Simulation summary

crystal	symmetry	case	method	remark	result
the gas-phase dissociative ionization e⁻ + 4-MeOC6H4NH2 → C7H8NO (SMILES COc1ccc([NH])cc1) + H⁺ + 2 e⁻	-	parent molecule: 4-methoxyaniline	PBE0-D3(BJ)//ωB97X-D3(BJ)	-	thermochemical threshold energy at 0 K 17.25 eV
4H-SiC	-	As<sub>Si</sub>-Vac<sub>Si</sub>, 4H polytype, charge -1, spin 1, on the quasi-cubic site of Si and the quasi-cubic site of Si, about C1 symmetry, nucleus: Si with 4 C at 1.84 to 1.90 Å, 1.84 Å from the atom with the most spin	DD-PBE0 on HSE06 geometries	the isotropic part lacks core polarization	isotropic ²⁹Si hyperfine coupling a 13.2 MHz; axial ²⁹Si hyperfine coupling b (A∥ = a + 2b) -0.67 MHz
plasma-free ALD of Ir metal on Ir(111) by successive pulses of IrCl(CO)<sub>3</sub>, CH<sub>3</sub>CH<sub>2</sub>I and H<sub>2</sub>	-	doses: 10 Pa for 2 s then 100 Pa for 10 s then 100 Pa for 10 s, with 5 s purges	a mean-field microkinetic model on optB88-vdW//rev-vdW-DF2 (worse than guessing on published processes)	this model missed its lab check; the model has no sink for the precursor's carbon, so any that stays limits growth; self-limited growth	net Ir growth per cycle (200 °C) 10 atoms/nm²
SiOCH, modeled as methylated amorphous SiO<sub>2</sub> with 2.8 Si-CH<sub>3</sub> and 1.4 OH per nm²	-	reaction O-H* + BuCN → O-(BuCN·H)* (BuCN = pentanenitrile), supercell area of 1.45 nm²	optB88-vdW//r2SCAN+rVV10	not checked against measurements; one patch of a glass that a learned potential made; the slab may have a lower form	reaction energy (from the separated reactants to the adsorbed products, with the surface annealed) -0.83 eV
clean (001) surface of C54-type TiSi<sub>2</sub>	-	tetrakis(dimethylamido)hafnium adsorbed on a full inhibitor layer of aniline (bound by aniline → C6H6N* + H*; 4.5 per nm²), supercell area of 1.57 nm²	transition-state theory on optB88-vdW//r2SCAN+rVV10	not checked against measurements; the slab has a lower form; with estimated vibrations	log10 of the rate constant of molecular desorption in s⁻¹ (150 °C) 10.5; log10 of the rate constant of molecular desorption in s⁻¹ (250 °C) 12.2
vacant O site in amorphous In–Ga oxide (In:Ga = 3:1)	-	number of atoms: 180, sample index: 1, Fermi level: CBM, reference: ½O<sub>2</sub>	DD-PBE0	a learned potential made the glass; not checked against measurements; corrected for the glass's own relaxation	formation energy at the most stable site (charge 0) 2.25 eV
first intermediate in the aqueous oxidation of the Si-Si bond of SiH2(OH)-SiH(SiH3)2 (a cluster model of silicon) by peracetic acid	-	3 further explicit waters, etchant at 1 mol/L, multistep oxidation; at this point: adduct	ωB97M-V/SMD//B3LYP-D4	-	Si-Si Wiberg bond order (bond to the leaving group) 0.86; intrinsic atomic orbital charge on the central Si 0.96 e; intrinsic atomic orbital charge on the leaving Si -0.06 e
boron-doped wurtzite GaN (20.8% of cation sites)	-	0 GPa, Ga<sub>38</sub>B<sub>10</sub>N<sub>48</sub> quasirandom supercell, single configuration	r2SCAN+rVV10	not checked against measurements	static permittivity perpendicular to c (at fixed strain) 9.89; static permittivity along c (at fixed strain) 11.83
gas-phase ion-pair formation e⁻ + GeMe3I → GeMe3⁺ + I⁻ + e⁻	-	-	CCSD(T)//ωB97X-D3(BJ)	not checked against measurements	thermochemical threshold energy at 0 K 6.55 eV
sinoite (Si<sub>2</sub>N<sub>2</sub>O)	-	N<sub>O</sub>, charge 0, spin 1/2, about Cs symmetry, nucleus: Si with 1 O at 1.62 Å and 3 N at 1.72 to 1.73 Å, 3.14 Å from the atom with the most spin, mean of 2 alike	HSE06	-	net spin on the atom (in its Voronoi cell) 0.000 electrons
Mo(110) + 14.3 N/nm² (adsorbed on the bare surface)	-	reaction NH3(g) → N(surface) + 3/2 H2(g), cell area 0.84 nm²	rev-vdW-DF2//r2SCAN+rVV10	r2SCAN+rVV10 missed its lab check; a rebuilt layer, which a real surface needn't reach	mean reaction energy (from zero up to this coverage) -0.53 eV
the gas-phase dissociative ionization e⁻ + W(NH3) → W⁺ + NH3 + 2 e⁻	-	-	r2SCAN-D4//ωB97X-D3(BJ)	not checked against measurements	thermochemical threshold energy at 0 K 8.54 eV
Al(CH<sub>3</sub>)<sub>3</sub> on Al/Sc-terminated Al<sub>3</sub>Sc(111)	-	-	rev-vdW-DF2	this method missed its lab check on binding energies	harmonic free energy of adsorption at 10 Pa (200 °C) 0.26 eV; harmonic free energy of adsorption at 10 Pa (300 °C) 0.53 eV; harmonic free energy of adsorption at 10 Pa (400 °C) 0.80 eV
SiH<sub>2</sub>I<sub>2</sub>/NiSi<sub>2</sub>(111) (Si-terminated)	-	-	RPBE//rev-vdW-DF2	the same calculation in rev-vdW-DF2 missed its lab check	adsorption energy (negative if bound) 0.25 eV; formation energy (against HI(g), SiH4(g) and H2(g)) -0.97 eV
single Mg adatom on suspended graphene with a six-atom vacancy formed by removing one hexagonal ring	-	-	HSE06+rVV10 on r2SCAN+rVV10 geometries	the same calculation in r2SCAN+rVV10 missed its lab check	binding energy (at its deepest site, against the free atom, positive if bound) 4.62 eV; energy relative to an adatom on the pristine sheet (at its deepest site) -4.45 eV
Ta<sub>2</sub>N	No. 162	vacancy-mediated Co diffusion, replacing tantalum, with a tantalum-site vacancy as its partner	PBEsol on r2SCAN geometries	-	magnetic moment of Co (at the transition state) 0.0 μB
La-doped tetragonal (P42/nmc) Hf<sub>0.5</sub>Zr<sub>0.5</sub>O<sub>2</sub> with La on 6.25% of cation sites and compensating vacancies on 1.56% of O sites	-	polar-phase (111) in-plane lattice, ε<sub>∥</sub> = -2%, this phase in its lowest-energy epitaxial orientation, single quasirandom Hf<sub>15</sub>Zr<sub>15</sub>La<sub>2</sub>O<sub>63</sub> supercell	r2SCAN	not checked against measurements; the tetragonal cell is distorted, and is tetragonal only on average	shortest edge of the pseudocubic cell 5.121 Å; middle edge of the pseudocubic cell 5.129 Å; longest edge of the pseudocubic cell 5.277 Å
Ru(0001), with a quarter layer of O in hcp hollows (2×2)	-	N atom (in C2H6N; bonded to 2 C, and to 2 Ru of the surface) of the adsorbed product of the step Hf(NMe2)4 → Hf(NMe2)3* + NMe2*, coverage 0.99 per nm²	RPBE ΔSCF on r2SCAN+rVV10 geometries	its lab check passed, but had no case like this; the product may have lower forms	core-level N 1s binding energy (from the Fermi level, calibrated to one measured line) 398.63 eV
gas-phase dissociative electron attachment e⁻ + HfCl2(OEt) → HfCl(OEt)⁻ + Cl	-	-	r2SCAN-D4//ωB97X-D3(BJ)	not checked against measurements	thermochemical threshold energy at 0 K 4.67 eV
the gas-phase dissociative electron attachment e⁻ + FeI(CO)3 → Fe(CO)3 + I⁻	-	-	ωB97M-V//ωB97X-D3(BJ)	not checked against measurements; a ground state's spin is unsure	thermochemical threshold energy at 0 K -0.43 eV
Rh_4 cluster on monolayer MoS<sub>2</sub>	-	before reaction with the surface	HSE06+D3(BJ)//r2SCAN+rVV10	the same calculation in r2SCAN+rVV10 missed its lab check	energy of the heaped or upright form less the flat-lying form -0.23 eV
Cu(111) with one in four surface atoms substituted by Ta	-	-	r2SCAN+rVV10	the added element's arrangement is assumed	work function 4.47 eV
clean (110) surface of tungsten	-	reaction HfCp(NMe2)3 → C11H22HfN3* + H* (by C-H scission; HfCp(NMe2)3 = (cyclopentadienyl)tris(dimethylamido)hafnium) at a full inhibitor layer of aniline (bound by aniline → C6H6N* + ½ H2; 2.0 per nm²), less one molecule per cell,, at a gas pressure of 10 Pa, in a 1.48 nm² simulation cell	transition-state theory on rev-vdW-DF2//r2SCAN+rVV10	not checked against measurements; an unconfirmed saddle; with estimated vibrations	Arrhenius activation energy of the reaction from the adsorbed state (250 °C) 0.70 eV; log10 of the rate constant of the reaction from the adsorbed state in s⁻¹ (250 °C) 6.4; log10 of the reverse rate constant in s⁻¹ (250 °C) -7.7; log10 of the reaction probability per collision (250 °C) 0.0
zincblende SiGe	-	Y<sub>Si</sub>, ordered-alloy cell, N↑ − N↓ equivalent to 0 μB with defect charge +1 and 1 μB with defect charge 0	r2SCAN	this method missed its lab check	transition level above valence band (+1/0) 0.05 eV; transition level below conduction band (+1/0) 0.72 eV
aqueous [Co(OH)3(H2O)3]	-	octahedral, singlet	ωB97M-V/SMD//B3LYP-D4 with no outer waters	-	HOMO energy -9.851 eV; LUMO energy (may be a diffuse state) 0.655 eV; continuum solvation energy -155.0 kJ/mol; dipole moment 7.69 D
hydrogen interstitial (H_i) in amorphous In-Zn oxide with In:Zn = 1:3	-	number of atoms: 153, sample index: 6, Fermi level: CBM, reference: ½H<sub>2</sub>	DD-PBE0	a learned potential made the glass; not checked against measurements	formation energy at the most stable site (charge +1) -1.18 eV; formation energy at the most stable site (charge -1, counting only the hydride at -1) 0.72 eV
a-InGaZnO<sub>4</sub>	-	O atom (bonded to 3 In and 1 Ga; 3.37 Å from the defect) at an O vacancy holding one H (charge +1; as H on metal; the missing O was bonded to 3 In and 1 Ga; nearest metals In at 2.1 Å, In at 2.2 Å, Ga at 2.3 Å, In at 2.3 Å and Ga at 3.3 Å)	r2SCAN	not checked against measurements; a learned potential made the glass; without the cell's charged background, about 0.2 eV higher per unit of positive charge; with the core hole its sign may differ	initial-state O 1s binding-energy shift (relative to its element's mean in the defect-free film) 0.54 eV; initial-state O 1s binding-energy shift (relative to the same atom without the defect) 0.08 eV
Ti<sub>2</sub>AlN	No. 194	Ru<sub>Ti</sub>	r2SCAN	-	Bader charge of Ru -1.39 e; magnetic moment of Ru 0.0 μB; relaxation volume -3.2 Å³; shortest Ru-N distance 2.22 Å; shortest Ru-Al distance 2.64 Å
the aqueous equilibrium [Ce(H2PO4)(H2O)7]²⁺ + H2O ⇌ [Ce(HPO4)(H2O)8]⁺ + H⁺	-	ligand, in any protonation state: phosphate	r2SCAN-D4/SMD//B3LYP-D4 with no outer waters and a literature proton hydration energy	the same calculation in ωB97M-V/SMD missed its lab check; the method's mean absolute error on like measurements is 4.0 log units; Ce's f orbital was held fixed, which can move it by several kJ/mol	pKa at 25 °C 1.9
reaction Rh(cod)(Cp)* → Rh(cod)* + (Cp)* on Rh(111) precovered with 10.2 H per nm²	-	1.57 nm² cell, cod: 1,5-cyclooctadiene	optB88-vdW//rev-vdW-DF2	the same calculation in rev-vdW-DF2 missed its lab check on clean surfaces' barriers; the clean surface's value is doubtful; the saddle is mainly another motion than the bond's breaking	energy of the transition state less that on the clean surface, both relative to the gas 0.47 eV
initially bare anatase TiO2(101), after replacing 2.6 O per nm² by S	-	reaction O(surface) + H2S(g) → S(surface) + H2O(g), 1.16 nm² cell	rev-vdW-DF2//r2SCAN+rVV10	not checked against measurements	mean reaction energy (from zero up to this coverage) 0.21 eV; mean reaction energy (from 1.7 per nm² up to this coverage) 0.18 eV
the aqueous cleavage of the Si-O bond of SiF3-OSi(CH3)3 (a cluster model of a silylated oxide or low-k film) by OH⁻	-	3 further explicit waters, etchant at 1 mol/L, associative path	ωB97M-V/SMD//B3LYP-D4	this method missed its lab check	Gibbs energy of the reactant complex relative to the separated reactants (25 °C) 34.4 kJ/mol; Gibbs energy of the first intermediate relative to the separated reactants (adduct, 25 °C) -65.2 kJ/mol; Gibbs energy of the second transition state relative to the separated reactants (Si-O forms, 25 °C) -30.4 kJ/mol; Gibbs energy of the second intermediate relative to the separated reactants (adduct, 25 °C) -31.9 kJ/mol; Gibbs energy of the third transition state relative to the separated reactants (2 H transfers, 25 °C) 9.4 kJ/mol; Gibbs energy of the third intermediate relative to the separated reactants (adduct, 25 °C) -19.0 kJ/mol